r2SCAN+U predicts that Mn2 Na4 O5 (space group Fddd) has a max. phonon frequency of 646 cm-1, a highest zone-centre LO frequency of 642 cm-1, an average phonon frequency of 319 cm-1, a Debye temperature from the mean phonon frequency of 612 K, a maximum phonon gap of 0 cm-1 and a zero-point energy correction of 59.4 meV/atom.
r2SCAN+U predicts that Ca5 O6 V1 (space group C2/m) has a max. phonon frequency of 553 cm-1, a highest zone-centre LO frequency of 552 cm-1, an average phonon frequency of 304 cm-1, a Debye temperature from the mean phonon frequency of 584 K, a maximum phonon gap of 0 cm-1 and a zero-point energy correction of 56.6 meV/atom.
r2SCAN+rVV10 predicts that Cu1 In1 Mn2 Se4 (space group I-42m) has a max. phonon frequency of 244 cm-1, a highest zone-centre LO frequency of 244 cm-1, an average phonon frequency of 146 cm-1, a Debye temperature from the mean phonon frequency of 280 K, a maximum phonon gap of 12 cm-1 and a zero-point energy correction of 27.2 meV/atom.
r²SCAN predicts that Ba4 C1 Ca1 Cu2 O9 (space group Amm2) (remark: Its Cu is formally divalent, but has no moment here. Opposed spins weren't tried, and may lie lower and have a far wider gap, so this state and its values may be false) has a max. phonon frequency of 1470 cm-1 and a highest zone-centre LO frequency of 1469 cm-1.
r²SCAN predicts that Ba1 Cu3 O4 (space group Cmmm) has a max. phonon frequency of 614 cm-1, a highest zone-centre LO frequency of 613 cm-1, an average phonon frequency of 284 cm-1, a Debye temperature from the mean phonon frequency of 545 K, a maximum phonon gap of 37 cm-1 and a zero-point energy correction of 52.8 meV/atom.
r2SCAN+U+rVV10 gives Br6 Hf1 V1 (space group P-31m) a max. phonon frequency of 261 cm-1, a highest zone-centre LO frequency of 258 cm-1, an average phonon frequency of 128 cm-1, a Debye temperature from the mean phonon frequency of 245 K, a maximum phonon gap of 13 cm-1 and a zero-point energy correction of 23.8 meV/atom.
r²SCAN predicts that Ba1 F11 Hf2 (space group Ibam) (remark: has imaginary modes; may be too low, without LO-TO splitting) has a max. phonon frequency of 603 cm-1.
r2SCAN+rVV10 predicts that Sn2Se3 (space group Cc) has a max. phonon frequency of 254 cm-1, a highest zone-centre LO frequency of 253 cm-1, an average phonon frequency of 119 cm-1, a Debye temperature from the mean phonon frequency of 228 K, a maximum phonon gap of 24 cm-1 and a zero-point energy correction of 22.1 meV/atom.